r2SCAN+rVV10 gives cubic Ag(110)/cubic V3Sn(110) a work of separation of 3.47 J/m², a minimum interfacial distance of 2.58 Å and a contact potential difference (CPD) of 0.443 eV.

r2SCAN+rVV10 gives rhombohedral NaN3(01-12)/tetragonal MgF2(101), coincidence cell 2 a work of separation of 0.476 J/m², a minimum interfacial distance of 2.19 Å and a dipole potential step across the interface of -0.688 eV.

r2SCAN+rVV10 gives cubic LaRu2(100)/cubic LaS(100) a work of separation of 1.91 J/m², a minimum interfacial distance of 2.30 Å and a contact potential difference (CPD) of 1.74 eV.

r2SCAN+rVV10 predicts that cubic CsAu(100)/monoclinic Ga2O3(100) has a work of separation of 0.569 J/m², a minimum interfacial distance of 2.55 Å and a dipole potential step across the interface of -0.253 eV.

r2SCAN+rVV10 predicts that P63/mmc Ti(10-10) on F-43m CdTe(110) (remark: this method failed a lab check: work of separation) has a work of separation of 1.98 J/m².

r2SCAN+rVV10 gives P63/mmc WB2(0001) on Fm-3m Au(110), fit 4 a work of separation of 3.70 J/m², a minimum interfacial distance of 2.71 Å and a contact potential difference (CPD) of -0.258 eV.

r2SCAN+rVV10 gives hexagonal CdS(10-10)/hexagonal CdSe(10-10) a work of separation of 0.929 J/m², a minimum interfacial distance of 2.55 Å and a dipole potential step across the interface of -0.123 eV.

r2SCAN+rVV10 predicts that tetragonal CuGaS2(110)/cubic Xe(110) has a work of separation of 0.121 J/m², a minimum interfacial distance of 3.79 Å and a dipole potential step across the interface of 0.165 eV.

r2SCAN+rVV10 predicts that orthorhombic SrHfO3(010)/orthorhombic SrSnO3(010) has a work of separation of 3.17 J/m², a minimum interfacial distance of 2.05 Å and a dipole potential step across the interface of -1.91 eV.

r2SCAN+rVV10 gives hexagonal MoS2(0001)/tetragonal CdSnP2(110) a work of separation of 0.264 J/m², a minimum interfacial distance of 3.12 Å and a dipole potential step across the interface of 0.0699 eV.

r2SCAN+rVV10 predicts that P63/mmc WSe2(0001) on P63mc MgTe(10-10) has a work of separation of 0.206 J/m², a minimum interfacial distance of 3.29 Å and a dipole potential step across the interface of -0.547 eV.

r2SCAN+rVV10 gives tetragonal PtS(100)/hexagonal MoTe2(0001) a work of separation of 0.896 J/m², a minimum interfacial distance of 2.67 Å and a dipole potential step across the interface of 0.699 eV.